Simulation summary

Q: What does GGA-PBEsol give for a Co substitutional on Ta (Co_Ta) in KTaO₃ [Pm-3m] (site fraction 1/8) (remark: doubtful: the moment doesn't fit the electron count, so bands are partly filled on this k-mesh)?
A: The net spin moment of the cell is 2.199 μB and the largest spin moment on one atom is 1.245 μB.